Zr_Si near the o-phase Hf₀.₅Zr₀.₅O₂(100)/amorphous SiO₂ heterointerface (1.1 Å into the amorphous SiO2 from interface 1, at a site bonded to 4 O) was studied in r2SCAN (remark: one site in one model; involves a charge at which the stack's own anions bond to each other; the same calculation in HSE06 missed its lab check), where its trap energy above the o-Hf₀.₅Zr₀.₅O₂ valence band maximum, +2/0 transition equals 0.50 eV.